A surface Pt atom (bonded to 9 Pt, and to N of the adsorbate; 1.1 Å below the adsorbate-free surface's top heavy atom) beside reacted pyridine (split into C5H4N (on O and Pt) and H (on Pt)) on Pt(111) slab with a p(2×2) array of O adatoms in threefold fcc positions (¼ monolayer) (θ = 0.94 nm⁻²) was studied in PBEsol ΔSCF on r2SCAN+rVV10 geometries (remark: its lab check passed, but had no case like this; other products may be lower), where its Pt 4f7/2 core-level binding energy (CLBE, Fermi-level reference, aligned to one measured peak) equals 71.25 eV and its Pt 4f7/2 binding energy shift relative to the substrate peak equals 0.19 eV.
the reaction HCOOH* → HCO* + OH* on Ru(10-15) precovered with 1.8 (Cp) per nm² (1.69 nm² cell) was studied in harmonic transition-state theory on optB88-vdW//rev-vdW-DF2 (remark: the same calculation in rev-vdW-DF2 missed its lab check on clean surfaces' barriers; any barrier to entering the layer is left out), where its base-10 logarithm of the reaction probability per incident gas molecule at 300 °C, if not blocked by the layer equals 0.0.
Sn on Si's site at the C core of the Frank partial of vacancy type in silicon carbide (SiC) (P6_3mc) (4H polytype, b = 1/4[0001], u = ⟨11-20⟩, stacking-fault plane (0001), lowest-energy core model found, linear defect density 1 per 12.3 Å) was studied in r2SCAN, where its nearest-neighbour distance of Sn in the bulk, charge state 0 equals 2.09 Å, its Löwdin partial charge of Sn in the bulk for the 0 charge state equals 1.09 e and its ΔV_rel (bulk, q = 0) equals 9.6 Å³.
Within transition-state theory on HSE06-D3(BJ)//r2SCAN+rVV10, the reaction N-H* + Cu(dmap)2 → N-Cu(dmap)* + Hdmap (first ligand exchange; dmap = 1-dimethylamino-2-propoxo) on β-Si3N4(0001) surface with 6.0 NH2/nm² and 6.0 NH/nm² (A = 1.50 nm² per surface cell) (remark: r2SCAN+rVV10 missed its lab check on barriers; the products lie above the transition state) is found to have a base-10 logarithm of the rate constant (s⁻¹) at 100 °C, with the adsorbed state as the initial state of 2.0, a base-10 logarithm of the rate constant (s⁻¹) at 200 °C, with the adsorbed state as the initial state of 4.3, a base-10 logarithm of the rate constant (s⁻¹) at 300 °C, with the adsorbed state as the initial state of 5.7 and a base-10 logarithm of the rate constant (s⁻¹) at 400 °C, with the adsorbed state as the initial state of 6.8.
Within B3LYP-D4/C-PCM, OH⁻ attack on Si(OH)3-F in water leading to Si–F cleavage (no further explicit waters, etchant at 1 mol/L, associative path) (remark: this method missed its lab check; with so few waters the barrier may be far off) is found to have a ΔG(lower → upper point) at T = 25 °C using the barrier-determining pair from ωB97M-V of 67.1 kJ mol⁻¹.
Within r2SCAN, SiO2 (P42/mnm) (rutile-type structure, in tension along [110], other stresses relaxed) (remark: past the first instability in r2SCAN) is found to have an energy relative to the unstrained structure at 20% tensile strain of 269.5 meV per atom.
a Se vacancy with added 2 H near the interface of amorphous Al2O3 on monolayer WSe2 (1.6 Å from interface 1 in monolayer WSe2) was studied in TASK (remark: one site in one model; shallow levels aren't counted; includes a wider rearrangement of the stack), where its lowest-energy charge state when the Fermi level lies at the monolayer WSe2 valence-band edge equals 2 e and its stable defect charge at EC − EF = 0 in 1L WSe2 equals -2 e.
Within r2SCAN on r2SCAN+rVV10 geometries, one Ne atom in vitreous GeSe2 (lowest-energy interstitial site of one cell, centre 3.64 Å from the nearest pristine host atom, shortest contact with the host Ne···Se 3.65 Å) (remark: not checked against measurements; a learned potential made the glass) is found to have an E(host + dissolved gas) − E(host) − E(free gas) of -0.05 eV.